First-principles data

Within TASK, an O vacancy near the interface of m-HfO2(001) on a-SiO2 (2.6 Å into monoclinic HfO2 from interface 2, site bonded to 4 Hf) (remark: one site in one model; shallow levels aren't counted) is found to have a favoured charge state with the Fermi level at the valence band edge of monoclinic HfO2 of 2 e and a stable charge with the Fermi level at the CBM of monoclinic HfO2 of 0.00 e.